crystal; symmetry; system; method; remark; E_surf [J m-2]
Ta3W2Mo2; P-1, #2; (001) facet, d_slab = 11.9 Å; rev-vdW-DF2; doubtful: it includes the strain energy of another functional's geometry; 3.6